Simulation summary

Formula  Space group  Functional  Remark  Highest optical phonon frequency at Γ [1/cm]
Pb2ZrTiO6  P4/mmm  SevenNet-l3i5 (machine-learned potential)  without LO-TO splitting  720